DFT results

Q: What does GGA-PBE give for the (010) face of KY$_2$AgO$_4$ [C2/m, #12] (5.1 Å slab) (remark: doubtful: it includes the strain energy of another functional's geometry)?
A: The γ$_{surf}$ is 1.24 J/m^2.

Q: What does LDA give for a neutral O interstitial in SnPtS2Se2 [P3m1] (24-atom cell, from the pure elements) (remark: doubtful: it includes the strain energy of another functional's geometry)?
A: The formation energy is -1.43 eV.

Q: What does rigid-ion Morse (force field) give for ordered Sn$_{0.5}$Si$_{0.5}$O$_2$ [P2, #3]?
A: The highest Γ-point phonon frequency of the simulation cell is 1004 cm-1.

Q: What does EAM (force field) give for Mg$_2$Cu$_3$Ag [R$\bar{3}$m, #166]?
A: The volume is 16.4 Å³ per atom.

Task: estimate the GGA-PBE result for N substituting for O (next to 6 Mg) in Mg5ZnO6 [C2/m] (1 in 12).
Answer: unit-cell parameter a 15.79 angstrom, b lattice parameter 3.018 angstrom, lattice constant c 5.227 angstrom, ⟨d$_{NN}$⟩ (dopant site, 6-fold coordination) 2.155 angstrom and relative change in mean atomic volume 1.217 %

Q: What does GGA-PBEsol give for a neutral P-on-Al antisite (next to 2 As, 1 P and 1 Sb) in Al4PAs2Sb [Pmm2] (32-atom cell, from the pure elements)?
A: The formation energy is 2.41 eV.

Q: What does r²SCAN give for V substituting for Zr in HfZr3C4 [Pm-3m] (1 in 12)?
A: The N(E) within ~0.4 eV of E$_F$ is 0.170 states/eV per atom.

Q: What does PET-OMat-S (machine-learned potential) give for LiMgCo$_{12}$P$_8$ [P$\bar{6}$m2, #187]?
A: The VRH shear modulus G is 98.25 GPa, the E$_{VRH}$ is 252.2 GPa, the C$_{11}$ is 343.0 GPa, the C$_{12}$ is 120.5 GPa, the C$_{13}$ is 135.6 GPa and the C$_{33}$ is 284.6 GPa.